Calculated properties

Calculations on Cu4In4Te3SeS4 in P1, no. 1 with PBEsol yield an E_f of -0.3 eV per atom.
With LDA, we obtain for a (11-20)-oriented Zr2GaC surface in R-3m, no. 166 (6.6 Å film) an average DOS within approximately ±0.2 eV of the Fermi level of 0.789 states/eV per atom.
With MACE-MPA-0 (machine-learned potential), we obtain for Mn substituting for Si in Ir2Si in Pnma (1 in 8) a substitution energy of 1.3 eV.
Calculations on the point defect Si_Al in BaZn3Al4 in P4/mmm, no. 123 (1 in 16) with HSE06 yield an average DOS within approximately ±0.4 eV of the Fermi level of 0.292 states/eV per atom.
With HSE06, we obtain for the point defect N_C (site 1 of 2) in Ti5C4O in R-3m, no. 166 (1 in 16) an average DOS within approximately ±0.4 eV of the Fermi level of 0.296 states/eV per atom.
Calculations on In3Ga3P2As4 in C222, no. 21 with MACE-MPA-0+D3(BJ) (machine-learned potential) yield an average volume per atom of 25 Å3/atom.
Calculations on a (100)-oriented Li2SnO3 surface in Cmc2_1, no. 36 (15.1 Å film) with LDA yield a theoretical bandgap energy of 2.2 eV.
With SOGGA, we obtain for the point defect Ir_Co in Ru3CoRh2Al6 in Cmmm, no. 65 (1 in 4) an average DOS within approximately ±0.4 eV of the Fermi level of 0.489 states/eV per atom.
With PBEsol, we obtain for Cu3In2 in P-3m1, no. 164 (remark: without LO-TO splitting) a maximum zone-center phonon frequency (no LO-TO splitting) of 208 cm^-1.
Calculations on a (010)-oriented Y2RhSn surface in P2_1/m, no. 11 (7.7 Å film) with optB88-vdW yield an average DOS within approximately ±0.2 eV of the Fermi level of 0.729 states/eV per atom.
With MACE-MPA-0 (machine-learned potential), we obtain for Nb substituting for Sn in CoSn2 in I4/mcm (1 in 16) a substitution energy of 0.4 eV.
Calculations on Ni substituting for Co in MoCoSi in F-43m (1 in 8) with PBEsol yield a unit-cell edge length a of 5.495 angstrom, a mean dopant–neighbour distance over the 8 closest atoms of 2.400 angstrom and a relative variation of the volume per atom of 0.198 %.
With r2SCAN, we obtain for the point defect Fe_Au (4-fold site) in Ni3Au3Te8 in R-3m, no. 166 (1 in 6) (remark: doubtful) a substitution energy of 0.3 eV.
With r2SCAN+SOC, we obtain for the neutral point defect N_i in ordered W0.625Mo0.375 in R32, no. 155 (32-atom cell) an average DOS within approximately ±0.4 eV of the Fermi level of 0.503 states/eV per atom.
With PBEsol, we obtain for Cd substituting for In in SrAu2In in R-3m (1 in 8) an average DOS within approximately ±0.4 eV of the Fermi level of 0.453 states/eV per atom.
Calculations on a (100)-oriented MgAuZn2 surface in I4/mmm, no. 139 (8.1 Å film) with HSE06 yield a theoretical bandgap energy of 0.0 eV.